Computed values

Formula & Space group & Case & expt. & Method & Remark & Result \\
\hline
thallous tungstate (Tl$_{2}$WO$_{4}$) & C2/m, monoclinic & - & Tl2WO4 (phase not stated): formation enthalpy = -1159 kJ/mol (298 K) & r2SCAN+rVV10 & - & formation energy per atom -1.76 eV per atom \\
F5 Rb1 Si1 & P$\bar{3}$m1, trigonal & - & - & HSE & - & calculated minimum direct band gap 8.00 eV \\
Ca5 O8 Pb2 & Immm, orthorhombic & - & - & r²SCAN & - & bulk modulus B 100 GPa \\
K2PbO2 & P-1 & - & - & r²SCAN & - & formation energy per atom -1.41 eV per atom \\
barium aluminum oxide (BaAl$_{2}$O$_{4}$) & P$\bar{3}$1m, trigonal & - & BaAl2O4 (P63): formation enthalpy = -2326 kJ/mol & r²SCAN & - & formation energy per atom -3.32 eV per atom \\
Ca5Pd2As & I4/mcm & - & - & r²SCAN & - & calculated E$_{g}$ 0.00 eV \\
C1 N5 Zr3 & R3m, rhombohedral & - & - & r²SCAN & - & formation energy per atom -1.27 eV per atom \\
Ga4 Ni3 Si3 & Im$\bar{3}$m, cubic & - & - & r²SCAN & - & net magnetic moment μ 0.00 μB/atom \\
Na4HgTe2 & P4/mmm & - & - & G0W0@r2SCAN (with r2SCAN's spin-orbit coupling added) & - & calculated E$_{g}$^dir (G0W0+SOC) 1.80 eV; calculated difference between the direct and fundamental band gaps (G0W0+SOC) 0.00 eV \\
Al2 Li1 N6 Ta1 W2(310) surface & Cmc2$_{1}$, orthorhombic & - & - & r²SCAN & perhaps lowered by a distortion & surface formation energy 2.36 J m-2 \\
Al1 Fe3 Sb1 Ta2 & R3m, rhombohedral & - & - & r²SCAN & - & net magnetic moment μ 0.00 μB/atom \\
Hf3 O1(10$\bar{1}$0) surface & R$\bar{3}$c, rhombohedral & - & - & r²SCAN & - & surface formation energy 2.13 J m-2 \\
indium oxide chloride (InOCl) & R3m, rhombohedral & - & - & r2SCAN+rVV10 & - & shear modulus G 25 GPa; modulus of elasticity in tension 66 GPa \\
V2Hg2C & P-3m1 & (0001) surface & - & r²SCAN & - & E$_{vac}$ − E$_{F}$ 4.64 eV \\
Al1 Ga3 N4 & Pmn2$_{1}$, orthorhombic & - & Al0.25Ga0.75N (alloy, amorphous): optical gap = 4.1 eV (film, from transmission cutoff near 300 nm, UV-visible transmission) & HSE & - & calculated E$_{g}$^SOC 3.81 eV; energy relative to competing phases 2 meV atom⁻¹ \\
Ru2 Si2 Zr1 & Pbca, orthorhombic & spin-unpolarized & - & r²SCAN & - & mass per unit volume 7.83 g/cc; atomization energy per atom 6.37 eV per atom; electronic DOS g(E$_{F}$) 0.133 per eV per atom \\
As20 Mg1 Si16 & C2/m, monoclinic & - & - & r2SCAN+rVV10 & - & V/N 22.5 Å³ per atom \\
Ga$_{5}$V$_{4}$O$_{16}$(PO$_{4}$)·H$_{2}$O & P1, triclinic & - & - & DD-RSH-CAM with spin-orbit coupling & - & calculated E$_{g}$ 8.07 eV \\
Al13 O20 & C2/m, monoclinic & He at an interstitial site (He$_\text{i}$) & - & r²SCAN & - & binding energy of a single interstitial He atom -1.14 eV; partial atomic volume of a single added He atom 6.6 Å³ \\
Ba1 Cl4 Pd1 & Cmc2$_{1}$, orthorhombic & - & - & HSE & - & formation energy per atom -1.69 eV per atom \\
Ir2 O12 Sc5 & C2/m, monoclinic & - & - & PBE0 & - & V/N 11.3 Å³ per atom \\
A15 Mo$_{3}$Ge & - & - & - & r²SCAN & - & shear modulus G 128 GPa; modulus of elasticity in tension 329 GPa \\
S1 Te1 Th1 & P$\bar{6}$2m, hexagonal & - & - & r²SCAN & - & mass per unit volume 8.19 g/cc; energy relative to competing phases 74 meV atom⁻¹; atomization energy per atom 5.60 eV per atom \\
LiAcMg7Zn15N16 & P3m1 & - & - & r2SCANh & - & formation energy per atom -0.36 eV per atom \\